Simulation summary

Sn2Pb3Si3 (Cmm2, No. 35), -1% biaxial strain parallel to (001) by GGA-PBEsol (remark: without LO-TO splitting) -> highest zone-center phonon frequency 376 cm⁻¹
KBa2BiO5 (Immm, No. 71) by revPBE0 -> theoretical smallest direct gap 3.735 eV
VPdAl2 (P4/mmm, No. 123) by DFT-LDA -> density of states within about 0.2 eV of the Fermi level 0.686 states/eV per atom, mean Fermi velocity 3.235 10⁵ m/s
Cd4SnS5 (I4/mmm), at 1 GPa by SCAN -> theoretical band gap 0.0 eV
B3AlP3Sb (Cm) by SevenNet-l3i5 (machine-learned potential) -> elastic Debye temperature 559.5 K
cesium arsenide (Cs3As) (Fm-3m, No. 225) by AM05 (remark: without LO-TO splitting) -> highest zone-center phonon frequency 77 cm⁻¹
Li4ZnCuAl2 (Cmmm) by HSE -> formation energy -0.1 eV per atom
CaCuTeF (P4/nmm) by GGA-PBEsol -> lowest optical phonon at the zone centre (negative if imaginary) 43.43 cm⁻¹, mean electronic relative permittivity 7.351, long-wavelength refractive index (mean over directions) 2.711